Calculated properties

1. Li4TiO4 in Cmcm, -0.5% uniaxial strain along [001]: PBE (remark: doubtful) hole mass (harmonic mean over directions) 2.410 m_e
2. YAl3N4 in Pm-3m, on the lattice of ScAl3N4: PBEsol hole mass (harmonic mean over directions) 0.414 m_e
3. W2MoS6, 2D slab: GLLB-SC hole mass (harmonic mean over directions) 0.452 m_e
4. Pb2ZrTiO6 in R3m, +1.6% equibiaxial strain in (0001): WC hole mass (harmonic mean over directions) 0.634 m_e
5. FeAsS in P21/c, -3% biaxial strain in the (100) plane: LDA (remark: doubtful) hole mass (harmonic mean over directions) 1.241 m_e, energy relative to the unstrained cell 38.89 meV/atom
6. InAlP2 in P3m1: LDA hole mass (harmonic mean over directions) 0.254 m_e
7. ZnSnO2 in P4mm: r²SCAN+rVV10 hole mass (harmonic mean over directions) 1.146 m_e
8. SrPbHfTiO6 in Pmmm, under biaxial strain of +3% in the (001) plane, other dimensions fixed: LDA hole mass (harmonic mean over directions) 0.498 m_e
9. La2GeCl2 in R-3m: rev-vdW-DF2 (remark: doubtful) hole mass (harmonic mean over directions) 0.821 m_e
10. Li3NbS4 in P-43m, +0.75% equibiaxial strain in (001): optB88-vdW (remark: doubtful) hole mass (harmonic mean over directions) 2.029 m_e
11. Cs2SiCl2F4 in I4/mmm, +1% biaxial strain in the (110) plane: r²SCAN hole mass (harmonic mean over directions) 2.288 m_e, energy relative to the unstrained cell -0.020 meV/atom, mean in-plane stress, positive in tension 0.195 GPa
12. In2Al3BN6 in Cm, on the lattice of Ga2Al3BN6: LDA (remark: doubtful) hole mass (harmonic mean over directions) 1.207 m_e
13. CdZnSSe in Pmm2: PBE hole mass (harmonic mean over directions) 0.242 m_e, shear modulus (Hill average) 21.55 GPa, Young's modulus (Hill average) 57.26 GPa, Poisson's ratio (Hill average) 0.328, longitudinal speed of sound in a polycrystal 4.170 km/s
14. K2SnCl6 in P21/c, +0.8% biaxial strain in the (010) plane: r²SCAN (remark: doubtful) hole mass (harmonic mean over directions) 2.762 m_e
15. W4SeTe7 in P3m1: rev-vdW-DF2 hole mass (harmonic mean over directions) 1.345 m_e
16. ZnSiCl6, sheet: PBEsol hole mass (harmonic mean over directions) 1.846 m_e